First-principles data

solid C16H48O2Si8 (SMILES C[Si](C)(C)O[Si]1(C)[Si](C)(C)[Si](C)(C)[Si](C)(O[Si](C)(C)C)[Si](C)(C)[Si]1(C)C), molecular solid, P21/c, 2 f.u. per primitive cell | r²SCAN+rVV10//rev-vdW-DF2 (remark: the same calculation in rev-vdW-DF2 missed its lab check on differences between like compounds) | static energy of sublimation ΔE_sub, phonons and molecular vibrations excluded: 131.9 kJ/mol | heat of sublimation at 298 K (approximated as static energy − 2RT): 126.9 kJ/mol
WOBr on W(110) | optB88-vdW//rev-vdW-DF2 (remark: the same calculation in rev-vdW-DF2 missed its lab check) | adsorption energy (negative values indicate binding): -6.65 eV | reaction energy to form it from solid tungsten and gaseous HBr, H2O and H2: -2.92 eV
the aqueous cleavage of the Si-O bond of SiF3-OSiH3 (a cluster model of SiO2) by HF with HCl, 3 further explicit waters, etchant at 1 mol/L, its parts already together, an alternative to the lowest path found, associative path | LC-ωPBE-D3(BJ)/SMD//B3LYP-D4 (remark: this method missed its lab check) | maximum Gibbs energy rise from the reactants or any minimum to a later transition state at 25 °C: 56.6 kJ/mol
β-Ga2O3 [#12], interstitial N atom, +2 charge state, S = 1/2, symmetry close to C1 | DD-PBE0 on HSE06 geometries | integrated spin density summed over all Ga sites: 0.03 electrons | integrated spin density summed over all N sites: 0.64 electrons | integrated spin density summed over all O sites: 0.33 electrons